Simulation summary

a layer of atomic O on the Si-terminated MnP-type RhSi(011) surface, axes b < a < c, 10.1 O atoms/nm² by RPBE on rescaled rev-vdW-DF2 geometries (remark: the same calculation in rev-vdW-DF2 missed its lab check on pure metals; the layer reconstructs the surface, and other reconstructions may be lower; metastable, as a structure with a displaced host atom lies over 1 eV lower) -> reaction energy per O atom for H2O(g) → O* + H2(g), negative if exothermic 0.12 eV
a layer of atomic O on the Ru(10-10) surface, 14.4 O atoms/nm² by r²SCAN+rVV10 on rescaled rev-vdW-DF2 geometries (remark: the same calculation in rev-vdW-DF2 missed its lab check on pure metals; metastable, as a structure with a displaced host atom lies lower) -> reaction energy per O atom for H2O(g) → O* + H2(g), negative if exothermic 0.28 eV
Ni/Si-terminated NiSi(010) surface covered by a layer of O atoms, axes b < a < c, 10.4 O atoms/nm² by BEEF-vdW on rescaled rev-vdW-DF2 geometries (remark: the same calculation in rev-vdW-DF2 missed its lab check on pure metals) -> reaction energy per O atom for H2O(g) → O* + H2(g), negative if exothermic -1.11 eV
a layer of atomic O on the N-terminated ε-TaN(10-11) surface, 9.5 O atoms/nm² by RPBE on rescaled rev-vdW-DF2 geometries (remark: the same calculation in rev-vdW-DF2 missed its lab check on pure metals; the layer reconstructs the surface, and other reconstructions may be lower; metastable, as a structure with a displaced host atom lies lower) -> reaction energy per O atom for H2O(g) → O* + H2(g), negative if exothermic -1.03 eV
a layer of atomic O on the Si-terminated C49-TiSi2(021) surface, axes a < c < b, 9.8 O atoms/nm² by rev-vdW-DF2 (remark: this method missed its lab check on pure metals; the real surface would probably be partly covered by its own adatoms; the layer reconstructs the surface, and other reconstructions may be lower) -> reaction energy per O atom for H2O(g) → O* + H2(g), negative if exothermic -1.31 eV